Calculated properties

HfTi3C2 in P63/mmc, neutral point defect N_i, 48 atoms/cell | r²SCAN+SOC | N(E) within ~0.4 eV of EF: 0.537 states/eV per atom
Ac4Cu2Ag2O4SeS3 in Fmm2 | TASK | electron effective mass: 0.39 m₀
ZrInSb2 in Amm2 | r²SCAN+SOC | calculated E_gap: 0.00 eV
L12-ordered CoPt3, point defect Be_Co, 1-in-8 replacement | r²SCAN+rVV10 (remark: doubtful) | total magnetization of the cell: 19.78 Bohr magnetons